DFT results

| Crystal | Symmetry | Theory | Result |
|---|---|---|---|
| C2H6ClCuN7 | P21/c, monoclinic | r²SCAN+rVV10 | Cu 3d electron count per atom (filled states) 9.3; occupied Cu 3d band center relative to the valence band maximum -2.35 eV; C 2p electron count per atom (filled states) 2.9; occupied C 2p band center relative to the valence band maximum -6.10 eV; N 2p electron count per atom (filled states) 3.3; occupied N 2p band center relative to the valence band maximum -5.36 eV |
| ZnNi4Y | F-43m, cubic | DFT (r2SCAN) | Y 4d electron count per atom (filled states) 2.7; band center ε_4d − E_F of occupied Y states -2.74 eV; Ni 3d electron count per atom (filled states) 8.9; band center ε_3d − E_F of occupied Ni states -1.81 eV; Zn 3d electron count per atom (filled states) 10; band center ε_3d − E_F of occupied Zn states -7.32 eV |
| vanadium ditelluride | C2/m, monoclinic | r²SCAN+rVV10 | V 3d electron count per atom (filled states) 3.9; band center ε_3d − E_F of occupied V states -1.74 eV; Te 5s electron count per atom (filled states) 1.9; band center ε_5s − E_F of occupied Te states -11.15 eV; Te 5p electron count per atom (filled states) 4.3; band center ε_5p − E_F of occupied Te states -2.80 eV |
| Ag2MgNiF6 | Fm-3m | r²SCAN+U | Ag 4d electron count per atom (filled states) 10; occupied Ag 4d band center relative to the valence band maximum -0.50 eV; Ni 3d electron count per atom (filled states) 8.1; occupied Ni 3d band center relative to the valence band maximum -1.66 eV; F 2p electron count per atom (filled states) 5.8; occupied F 2p band center relative to the valence band maximum -3.25 eV |